W(110) (bare) against a-Si$_3$N$_4$ terminated by NH$_2$ at 4.3 per nm² and NH at 4.3 per nm², initial uptake of Mo(CO)6 after the inhibitor 3-hexyne (100 Pa; a full layer wherever it stays), precursor partial pressure 10 Pa / transition-state theory on rev-vdW-DF2//r2SCAN+rVV10 (no better than guessing on published processes) (remark: this method missed its lab check on sticking probabilities; first steps on ideal surfaces, not a film's selectivity; one patch of a glass that a learned potential made; the limits are for a further step that takes 1 s or no time; the slab has a lower form; this approach missed its lab check on selectivity; uptake on W(110) is rough) / log10 uptake-rate ratio, W(110) over Si$_3$N$_4$, at 350 °C (lower bound) -15.3 / upper bound of log_10(r_W(110)/r_Si$_3$N$_4$), r = uptake rate, at 350 °C -13.0